We ran DFT (r2SCAN) on YMnAs (P4/nmm) and found that its magnetization M is 1.10 μB per atom.